## PbAt2, sheet, two layers, parallel, At over a deeper At
HISS+SOC results
ionization energy: 5.63 eV

## germanium phosphide, two-dimensional (2D) nanosheet, two layers, turned 180°, P over Ge
rVV10 results
remark: doubtful
ionization energy: 5.31 eV

## silicon disulfide, two-dimensional (2D) nanosheet, two layers, turned 180°, S over S
PBEsol+D3(BJ) results
ionization energy: 6.28 eV

## SnZnS<sub>2</sub>, two-dimensional (2D) nanosheet
rVV10 results
remark: doubtful
ionization energy: 4.15 eV

## CaTlSCl, two-dimensional (2D) nanosheet, two layers, parallel, Tl over Ca
rev-vdW-DF2 results
remark: doubtful
ionization energy: 7.09 eV

## ZrSeHI, sheet, two layers, turned 180°, Se over I
HLE17 results
remark: doubtful
ionization energy: 4.46 eV

## LaFI<sub>2</sub>, two-dimensional (2D) nanosheet, two layers, turned 180°, I over F
r²SCAN+D3(BJ) results
ionization energy: 6.77 eV

## VSe<sub>2</sub>H, two-dimensional (2D) nanosheet
r²SCAN+D3(BJ) results
ionization energy: 6.09 eV